Simulation summary

PtAu7In2 [Amm2], no spin; r²SCAN; V/N 17.9 Å^3/atom
Hg4MnTe5 [I-4, tetragonal]; HSE06; calculated lowest direct bandgap 0.70 eV